formula, functional, remark, result
Ia-3 La2O3(110) on F-43m ZnSe(110), r²SCAN+rVV10, -, interfacial work of separation 1.21 J/m2; closest atomic contact across the interface 1.93 Å; potential step due to the interface dipole -2.79 eV
Al (111) [Fm-3m] deposited on TiO2 (100) [P42/mnm], r²SCAN+rVV10, this method failed a lab check: work of separation, interfacial work of separation 1.15 J/m2